## fergusonite YNbO4(110) surface in No. 15, 4.8 Å slab
GGA-PBE results
E_surf: 0.90 J m⁻²

## alpha-GeTe(11-20) surface, 8.4 Å slab
DFT-LDA results
remark: doubtful: it includes the strain energy of another functional's geometry
E_surf: 0.46 J m⁻²